Simulation summary

reaction [Co(NH3)3(H2O)3]²⁺ ⇌ [Co(NH3)3(OH)]⁺ + 2 H2O + H⁺ in aqueous solution by LC-ωPBE-D3(BJ)/SMD//B3LYP-D4 with no outer waters and a literature proton hydration energy (remark: the same calculation in ωB97M-V/SMD missed its lab check; the method's mean absolute error on like measurements is 4.1 log units) => acid dissociation constant (pKa) at 25 °C 6.4
ZnO, Mg_Zn-V_Zn pair, in the lowest form on its migration path by PBEsol (remark: a rival form or path lies close; not checked against measurements) => relaxation volume in charge state -2 with the Fermi level at the valence band maximum 0.3 Å³, Ω_rel for q = -2 with E_F at the conduction-band minimum -2.9 Å³
amorphous In-Zn-O with In:Zn = 5:1, In atom (neighbours O at 2.03, 2.09, 2.11, 2.26 and 2.28 Å; nearest metal In at 2.99 Å; 2.39 Å from the defect) at interstitial H (charge +1; as a hydroxyl; nearest metals In at 2.4 Å, Zn at 2.5 Å, In at 2.6 Å, Zn at 2.9 Å and In at 3.2 Å) by r2SCAN (remark: not checked against measurements; a learned potential made the glass; without the cell's charged background, about 0.2 eV higher per unit of positive charge; with the core hole its sign may differ) => ΔE_B(In 1s, initial state) with respect to the pristine-film In average 0.30 eV, initial-state In 1s core-level shift (CLS) from the same atom's binding energy in the pristine structure 0.51 eV
4H-SiC (P63mc), interstitial N next to interstitial N, 4H polytype, charge -1, spin 1/2, about C1 symmetry, nucleus: C with 2 N at 1.38 to 1.40 Å and 2 Si at 1.84 to 1.86 Å, 1.38 Å from the atom with the most spin by PBEsol on HSE06 geometries (remark: this charge is never the stable one) => A_iso(¹³C) -10.2 MHz, dipolar part of the ¹³C hyperfine interaction, (A∥ − A_iso)/2 8.63 MHz, integrated spin magnetization in the atom's Voronoi volume 0.076 electrons
amorphous oxide with a metal composition of In:Ga:Zn = 1:3:6, O atom (neighbours Ga at 1.82 Å (which has 4 O), Zn at 1.87 Å (4 O), Zn at 1.90 Å (4 O); 2.68 Å from the defect) at interstitial H (charge -1; as H on metal; nearest metals Zn at 1.6 Å, Zn at 1.6 Å, In at 2.7 Å, Zn at 3.1 Å and Zn at 3.2 Å) by LAK ΔSCF on r2SCAN geometries (remark: not checked against measurements; a learned potential made the glass; usually not the lowest form at this charge; includes a lasting rearrangement of the glass; without the cell's charged background, about 0.2 eV higher per unit of positive charge) => oxygen 1s core-level binding energy minus its mean value in the film without defects -0.60 eV
two-atom system of uncharged Mg and Bi in free space, lowest electronic state found, relative to the separate atoms by scalar-relativistic r2SCAN (remark: not checked against measurements) => two-body interaction energy at 0.25 Å separation 9417.9 eV, two-body interaction energy at 0.3 Å separation 6065.4 eV, two-body interaction energy at 0.35 Å separation 4106.2 eV, two-body interaction energy at 0.4 Å separation 2880.4 eV, two-body interaction energy at 0.45 Å separation 2065.3 eV, two-body interaction energy at 0.5 Å separation 1507.6 eV
graphite(0001) surface, one impact of a neutral 56 eV Ar atom, incident along the normal, on a line that passes 0.70 Å from C at the top and 0.72 Å from C at the top, slab at 0 K, at the moment of the greatest force on the projectile by r2SCAN+rVV10 on r2SCAN geometries (remark: not checked against measurements; one trajectory, not a mean) => potential energy with respect to the substrate at rest and the projectile at infinite separation 24.47 eV
baddeleyite-type HfO2, Fe_i, charge +1, spin 3/2, about Ci symmetry by r2SCAN on HSE06 geometries => total spin population on the Fe atoms 2.89 electrons, total spin population on the Hf atoms -0.11 electrons, total spin population on the O atoms 0.22 electrons